{"compound": "Ti2CH2", "space_group": "P-3m1", "method": "r2SCAN meta-GGA", "density [g/cc]": 4.39, "decomposition energy (negative if stable) [meV/atom]": -119, "cohesive energy of the solid [eV/atom]": 5.17, "density of states at the Fermi level [per eV per atom]": 0.17}
{"compound": "TiFe₇Si₂", "space_group": "R3̄m", "method": "r²SCAN+rVV10", "density [g/cc]": 7.38, "cohesive energy of the solid [eV/atom]": 5.16, "density of states at the Fermi level [per eV per atom]": 0.42}